Calculated properties

According to TASK, the indium vacancy complexed with 3 H in the vicinity of the interface of amorphous Al2O3 with bixbyite-type In2O3(001) (in bixbyite In2O3, 3.7 Å from interface 1) (remark: one site in one model; one charge is only metastable; the same calculation in HSE06 missed its lab check) has an ε(+1/0) above E_V of bixbyite In2O3 of -0.23 eV.